DFT results

Within r2SCAN+rVV10, the reaction In-O-H* + Ti(OMe)4 → In-O-Ti(OMe)3* + MeOH (next cycle's ligand exchange; following O-H* + InMe3 → O-InMe2* + CH4 and then O-InMe2* + H2O → O-InMe(OH)* + CH4 and then O-InMe(OH)* + H2O → O-In(OH)2* + CH4; the grafted In is bonded to one O and one OH of the surface) on α-cristobalite SiO₂(101) with a single-silanol density of 4.9 nm⁻² (slab area 1.63 nm² per cell) (remark: the starting surface has a lower form) is found to have a highest occupied level of the slab relative to the vacuum level after the reaction and removal of any gaseous product of -6.78 eV, a lowest unoccupied orbital energy of the slab on the vacuum scale after the step, once any gaseous product has left of -2.46 eV and a post-step minus pre-step surface dipole moment per cell (outward positive, any released gas excluded) of -0.15 e Å. Within r2SCAN+rVV10, the reaction CH2CH(CH3)2* → H* + CH2C(CH3)2(g) (β-hydride elimination; the group's β H atom goes to a surface Ge atom that is two bonds from its site) at the two atoms of one dimer (Ge-CH2CH(CH3)2 and Ge-H) on Ge-terminated Si(001)-2×1, otherwise clean (slab area 2.36 nm² per cell) (remark: a state with two lone dangling bonds may have a lower, spin-polarized form; its k-points omit Γ, so the gap may be too wide) is found to have a highest occupied level of the slab relative to the vacuum level after the reaction and removal of any gaseous product of -5.24 eV and a lowest unoccupied orbital energy of the slab on the vacuum scale after the step, once any gaseous product has left of -4.42 eV. Within HSE06//r2SCAN+rVV10, monolayer MoS2, after adsorbing 8.6 Cl per nm² (1.40 nm² cell) (remark: a rebuilt layer, which a real surface needn't reach; its electronic state is in doubt) is found to have a valence band maximum of the slab relative to vacuum of -6.51 eV and a vacuum-aligned CBM energy of the slab of -6.06 eV. The etch step (*Si)2SiI2 + I2(g) → (*Si)SiI3 + *SiI (I2 breaking the Si-Si back bond; once the site has reacted with 1 HI) on hydrogen-terminated silicon (111) with one Si-H bond per top-layer atom (supercell cross-section 1.15 nm²) was studied in r2SCAN+rVV10 (remark: its k-points omit Γ, so the gap may be too wide), where its slab valence band maximum (VBM) including surface states, relative to vacuum, before reaction equals -5.36 eV and its slab LUMO energy vs. vacuum before the reaction step equals -3.89 eV. Within r2SCAN+rVV10, the etch step *InF2 + HF(g) → *InF2-F + H (on 1 O), where F is shared with In and In (HF splitting its H-F bond; once the site has reacted with 2 HF) on In₂O₃(111) (bixbyite, Ia-3, clean surface) (supercell cross-section 1.78 nm²) is found to have a slab valence band maximum (VBM) including surface states, relative to vacuum, before reaction of -6.66 eV, a slab LUMO energy vs. vacuum before the reaction step of -5.24 eV and an outward supercell dipole with surface-bound products minus that of the starting surface of -0.10 e Å. Within r2SCAN+rVV10, the etch step (*N)2(*NH)Si(OH) + HF(g) → (*N)2(*NH)SiF + H2O(g) (HF replacing OH) on (0001) face of beta-Si₃N₄ carrying 6.0 OH and 6.0 NH groups per square nanometer (supercell cross-section 1.50 nm²) (remark: one edge is a state of the slab's back; the surface is metastable, as it has a lower form) is found to have a slab valence band maximum (VBM) including surface states, relative to vacuum, before reaction of -6.62 eV, a slab LUMO energy vs. vacuum before the reaction step of -1.99 eV, a highest occupied energy level of the slab relative to vacuum after the reaction step and removal of any gaseous product of -6.57 eV and a lowest unoccupied orbital energy ε_LUMO of the slab relative to E_vac (post-step, any volatile product removed) of -1.95 eV.